{"formula": "Si0.5Ge0.5(100), with OH on each dimer's Si and H on its Ge, on alternate sides of the row", "case": "reaction Ge-H* + BuSH → Ge-SBu* + H2 (BuSH = butanethiol), 1.22 nm² surface unit cell, gas-phase pressure of 10 Pa", "xc": "transition-state theory on optB88-vdW//r2SCAN+rVV10", "remark": "r2SCAN+rVV10 missed its lab check on sticking probabilities; one random arrangement of the alloy; with estimated vibrations", "log10 of the surface reaction rate constant relative to the adsorbed state, k in s⁻¹, T = 250 °C": -1.8}
{"formula": "a-SiO2 (4.1 OH/nm²)", "case": "reaction O-H* + MoCp2H2 → O-MoH(C5H5)2* + H2 (MoCp2H2 = bis(cyclopentadienyl)dihydridomolybdenum) at a full inhibitor layer of (dimethylamino)trimethylsilane (bound by SiMe3(NMe2) + H* → SiC3H9* + C2H7N; 2.8 per nm²), 1.45 nm² surface unit cell, gas-phase pressure of 10 Pa", "xc": "transition-state theory on HSE06-D3(BJ)//r2SCAN+rVV10", "remark": "not checked against measurements; from a constrained structure, not a true saddle; one patch of a glass that a learned potential made; the slab has a lower form; with estimated vibrations", "log10 of the surface reaction rate constant relative to the adsorbed state, k in s⁻¹, T = 250 °C": -24.0}
{"formula": "a-Si3N4 slab terminated by NH2 (4.3 nm⁻²) and NH (4.3 nm⁻²)", "case": "reaction Mo(CO)6 → Mo(CO)5* + CO at a full inhibitor layer of acetylacetone (enol) (bound by Hacac + NH2* → C5H7O2* + NH3; 3.4 per nm²), 1.16 nm² surface unit cell, gas-phase pressure of 10 Pa", "xc": "transition-state theory on HSE06-D3(BJ)//r2SCAN+rVV10", "remark": "not checked against measurements; from a constrained structure, not a true saddle; its edge-sharing tetrahedra may be unusually reactive; one patch of a glass that a learned potential made; the slab has a lower form; with estimated vibrations", "log10 of the surface reaction rate constant relative to the adsorbed state, k in s⁻¹, T = 250 °C": -48.6}
{"formula": "clean (110) surface of molybdenum", "case": "reaction MoO2Cl2 → MoOCl2* + O* at a full inhibitor layer of hexafluoroacetylacetone (enol) (bound by Hhfac → C5HO2F6* + ½ H2; 2.6 per nm²), 1.54 nm² surface unit cell, gas-phase pressure of 10 Pa", "xc": "transition-state theory on rev-vdW-DF2//r2SCAN+rVV10", "remark": "not checked against measurements; from a constrained structure, not a true saddle; other bonds change too; the inhibitors move aside, over an unknown barrier; the rate leaves out the wait in a deeper state, so may be far too fast; the top may be a constrained point on the way into the layer; with estimated vibrations", "log10 of the surface reaction rate constant relative to the adsorbed state, k in s⁻¹, T = 400 °C": 2.6}
{"formula": "clean (110) surface of tungsten", "case": "reaction [S]* + HfCp(NMe2)3 → NMe2* + [S]Hf(C5H5)(NMe2)2* (HfCp(NMe2)3 = (cyclopentadienyl)tris(dimethylamido)hafnium) at a full inhibitor layer of benzenethiol (bound by PhSH → C6H5* + S* + ½ H2; 2.0 per nm²), 1.48 nm² surface unit cell, gas-phase pressure of 10 Pa", "xc": "transition-state theory on optB88-vdW//r2SCAN+rVV10", "remark": "not checked against measurements; from a constrained structure, not a true saddle; with estimated vibrations", "log10 of the surface reaction rate constant relative to the adsorbed state, k in s⁻¹, T = 250 °C": -12.2}
{"formula": "a-Al2O3 (7.2 OH/nm²)", "case": "reaction O-H* + Mo(NtBu)2(NMe2)2 → O-Mo(NtBu)2(NMe2)* + HNMe2 (Mo(NtBu)2(NMe2)2 = bis(tert-butylimido)bis(dimethylamido)molybdenum) at a full inhibitor layer of butylphosphonic acid (bound by BuPO3H2 + OH* → PC4H10O3* + H2O; 5.4 per nm²), 1.11 nm² surface unit cell, gas-phase pressure of 10 Pa", "xc": "transition-state theory on rev-vdW-DF2//r2SCAN+rVV10", "remark": "not checked against measurements; crowded by its periodic images; from a constrained structure, not a true saddle; one patch of a glass that a learned potential made; the reference layer relaxed to a lower form; the slab has a lower form; with estimated vibrations", "log10 of the surface reaction rate constant relative to the adsorbed state, k in s⁻¹, T = 250 °C": -171.1}
{"formula": "clean (0001) surface of ruthenium", "case": "reaction [C2H5S]* + Ru(EtCp)2 → EtCp* + [C2H5S]Ru(EtCp) (Ru(EtCp)2 = bis(ethylcyclopentadienyl)ruthenium) at a full inhibitor layer of ethanethiol (bound by EtSH → C2H5S* + ½ H2; 6.3 per nm²), 1.57 nm² surface unit cell, gas-phase pressure of 10 Pa", "xc": "transition-state theory on rev-vdW-DF2//r2SCAN+rVV10", "remark": "not checked against measurements; a structure isn't fully relaxed; an inhibitor lifts off the surface, over an unknown barrier; from a constrained structure, not a true saddle; with estimated vibrations", "log10 of the surface reaction rate constant relative to the adsorbed state, k in s⁻¹, T = 250 °C": -41.7}
{"formula": "hydroxylated monoclinic ZrO2(-111) with 4.5 bridging OH nm⁻²", "case": "reaction O-H* + MoO2Cl2 → O-MoOCl2(OH)*, 1.33 nm² surface unit cell, gas-phase pressure of 10 Pa", "xc": "transition-state theory on rev-vdW-DF2//r2SCAN+rVV10", "remark": "this method missed its lab check on sticking probabilities; includes a rearrangement of the surface; with estimated vibrations", "log10 of the surface reaction rate constant relative to the adsorbed state, k in s⁻¹, T = 250 °C": 2.2}